With MACE-MPA-0+D3(BJ) (machine-learned potential), we obtain for ScAlTaNbO₈ [Cm] a VRH shear modulus G of 61.97 GPa, a VRH Young's modulus of 165.4 GPa, a Γ-point frequency of the computational cell's topmost phonon branch of 880.5 cm^-1, an alloy formation enthalpy from the Cm parent compounds Al₂TaNbO₈ and Sc₂TaNbO₈ of 17.50 meV/atom, a Voigt-Reuss-Hill Poisson ratio ν_VRH of 0.335 and a longitudinal sound velocity v_l (polycrystalline) of 7.035 km/s.
Calculations on BiSbSeTe2 [R3m] with PBE+D3(BJ) yield a lattice constant a of 4.249 Å, a c lattice constant of 29.22 Å, a density of 7.251 g/cm^3, a nearest-neighbor distance averaged over all atoms of 2.988 Å and an average interlayer distance d of 9.741 Å.